When a Pt dopant on a Mg site in MgO (magnesium oxide) in Fm-3m, No. 225 (charge -1, spin 1/2, about D4h symmetry, nucleus: Mg with 6 O at 2.09 to 2.13 Å, 2.95 Å from the atom with the most spin, mean of 4 alike) is calculated with hybrid DFT (HSE06) (remark: the isotropic part lacks core polarization), the isotropic hyperfine constant a(²⁵Mg) is 0.62 MHz and the anisotropic ²⁵Mg hyperfine coupling constant b (A∥ = a + 2b) is -0.13 MHz.